DFT results

When trigonal AlNO4 (#152) is calculated with HSE06@PBE, the calculated E_gap is 7.8 eV.

When SnC (I-4m2) is calculated with r²SCAN, the enthalpy of formation is 1.3 eV/atom.

When hexagonal rubidium telluride (Rb2Te) (#194) (at 3 GPa) is calculated with LDA, the frequency of the lowest Γ-point optical mode (negative values denote imaginary frequencies) is 53.14 cm^-1.

When rhombohedral K2ClBr (#166) (-0.5% biaxial strain in the (0001) plane) is calculated with GGA-PBEsol, the mean atomic volume is 33 A^3/atom.